Computed values

With PET-OMat-S (machine-learned potential), we obtain for KBe4As3 (P4/mmm) a lowest optical-branch frequency at the BZ center (negative for an imaginary mode) of 78.51 cm⁻¹.
With HSE06+D3(BJ), we obtain for 1T-ZrTe2 (P-3m1) (+1.2% shear strain between [11-20] and [1-100]) a calculated bandgap of 0.00 eV.